Calculated properties

At the DLPNO-CCSD(T)/CBS//B3LYP-D4 plus ωB97M-V/SMD solvation level, the attack of HF(aq) that breaks the Si–N bond of SiF$_{3}$-NHSiH$_{3}$ (a cluster representing silicon nitride) (2 additional explicit water molecules, 1 M etchant, associative mechanism) (remark: this method missed its lab check) shows a complexation free energy at 25 °C (reactant complex minus separated reactants) of 32.3 kJ mol⁻¹, a G(TS1) − G(separated reactants) for Si–F bond formation with H transfer at 25 °C of 40.8 kJ mol⁻¹, a relative free energy ΔG of the adduct IM1 at 25 °C (separated reactants taken as zero) of 24.7 kJ mol⁻¹, a G(INT2, adduct) − G(separated reactants) at 25 °C of -20.5 kJ mol⁻¹, a G$_{rel}$ of the 3rd TS (Si-O bond-forming step, T = 25 °C, zero at separated reactants) of -11.0 kJ mol⁻¹ and a relative Gibbs energy of intermediate 3 (adduct, 25 °C, separated reactants = 0) of -41.7 kJ mol⁻¹.

According to ωB97M-V/SMD//B3LYP-D4, the aqueous cleavage of the Si-O bond of the silicon oxynitride cluster model Si(NH$_{2}$)(OH)$_{2}$-OSiH$_{3}$ by HF with HCl (associative route in 1 M pre-associated etchant with 3 extra explicit solvent waters) (remark: this method missed its lab check) has a complexation free energy at 25 °C (reactant complex minus separated reactants) of -28.6 kJ mol⁻¹, a first transition-state free energy referenced to the reactants at infinite separation (silicon–fluorine bond formation, 25 °C) of -15.4 kJ mol⁻¹, a relative free energy ΔG of the adduct IM1 at 25 °C (separated reactants taken as zero) of -51.9 kJ mol⁻¹, a Gibbs free energy of the second transition state (H transfer) relative to the separated reactants at 25 °C of -28.9 kJ mol⁻¹, a G(INT2, adduct) − G(separated reactants) at 25 °C of -29.1 kJ mol⁻¹ and a TS3 free energy vs. free reactants (Si-O bond rupture, 25 °C) of -16.0 kJ mol⁻¹.